Simulation summary

We ran rVV10 on an atomically thin sheet of PtS2Cl2 (space group #12) (3-layer-thick film) and found that its ionization energy is 7.03 eV.
When a (110) slab of Rh4CoNi5 (space group #12) (10.5 Å thick layer) is calculated with LDA, the electronic DOS in a window of about ±0.2 eV centered on the Fermi energy is 1.859 states/eV per atom, the spin polarization ratio near the Fermi energy is -17.89 % and the max. atomic spin moment m_s is 1.716 μ_B.
We ran r2SCAN+SOC on the point defect Pb_Al (site 1 of 4) in Ga4Al4N7P (space group #6) (1 of 8 replaced) (remark: doubtful: it includes the strain energy of another functional's geometry) and found that its energy of substitution is 5.72 eV.
We ran r2SCAN on PdNiAu6 (space group #139) and found that its minimum optical phonon frequency ω_min at the Γ point (imaginary modes negative) is 65.60 cm-1.